Calculations on a neutral Se vacancy (site 1 of 3) in Mo4SSe3Te4 [Pm] (24-atom cell, from the pure elements) with r2SCAN+rVV10 yield a formation energy E$_f$ of 3.42 eV.